Simulation summary

| Compound | Space group | Theory | Electronic DOS in a window of about ±0.4 eV centered on the Fermi energy [states/eV per atom] |
|---|---|---|---|
| Sr5Ag3 | #69 | AM05 | 0.674 |